Calculated properties

PBEsol run on ZrNbCN [P3m1], neutral nitrogen self-interstitial (N_i), 36-atom cell finished: near-Fermi-level density of states (DOS, window half-width ≈ 0.4 eV) = 0.250 states/eV per atom
r²SCAN run on B2 PdCu [Pm-3m], Mg substituting for Pd, 1 in 16 finished: near-Fermi-level density of states (DOS, window half-width ≈ 0.4 eV) = 0.539 states/eV per atom